Within r2SCAN+rVV10, LaYN2 (space group P4/nmm) is found to have an energy of formation of -1.8 eV per atom.

NiHf₁₁O₂₄ (space group P1̄) was studied in r2SCAN+U, where its energy of formation equals -3.6 eV per atom.